Simulation summary

SrRuIrSi$_2$ (space group #119)
functional: GGA-PBEsol
elastic constant C$_{33}$: 133.1 GPa
elastic constant C$_{44}$: 80.39 GPa
free-carrier plasma energy averaged over all directions: 4.003 eV
intraband plasma energy for polarisation parallel to the basal plane: 3.525 eV
intraband plasma frequency ω$_p$ (E ∥ c): 4.818 eV
orientation-averaged ρλ product: 15.95 10⁻¹⁶ Ω m²

YPd3Al2 (space group P6/mmm)
functional: HSE
remark: without LO-TO splitting
highest phonon wavenumber at q = 0 (without LO–TO splitting): 360 cm⁻¹

SrLa2S2H4 (space group I4/mmm), on the lattice of SrAc2S2H4
functional: r²SCAN
frequency of the lowest Γ-point optical mode (negative values denote imaginary frequencies): 68.01 cm⁻¹

HfSnO$_4$ (space group #65), 1 + 1 superlattice
functional: GGA-PBEsol
maximum zone-centre phonon frequency ω$_{max}$ of the modelled cell: 761.6 cm⁻¹

KSeO$_2$Cl (space group #11)
functional: HSE
remark: without LO-TO splitting
highest phonon wavenumber at q = 0 (without LO–TO splitting): 940 cm⁻¹

Ti$_3$NbRu$_4$ (space group #47)
functional: optPBE-vdW
D(E) averaged from about 0.2 eV below to about 0.2 eV above E$_F$: 0.551 states/eV per atom

Y3Fe2Hg (space group P4/mmm)
functional: HISS
remark: not the ground state; doubtful; without LO-TO splitting
highest phonon wavenumber at q = 0 (without LO–TO splitting): 184 cm⁻¹

HfMoN2 (space group Pmma)
functional: PET-OMAD-S (machine-learned potential)
formation energy: -1.2 eV per atom

TaNiSi (space group #189)
functional: GGA-PBEsol
cell volume per atom: 13 Å3/atom

L12 TaRh3 (space group Pm-3m), -1.2% uniaxial strain along [110]
functional: r²SCAN
D(E) averaged from about 0.2 eV below to about 0.2 eV above E$_F$: 0.483 states/eV per atom
mean Fermi speed: 5.641 10⁵ m/s
E$_{strain}$: 2.976 meV per atom
uniaxial stress (tension positive): -5.620 GPa

In$_3$BP$_3$Sb (space group #38)
functional: HSE
formation energy: -0.1 eV per atom

In2Ga2SbN5 (space group R3m)
functional: GFN1-xTB (tight binding)
frequency of the lowest Γ-point optical mode (negative values denote imaginary frequencies): -69.40 cm⁻¹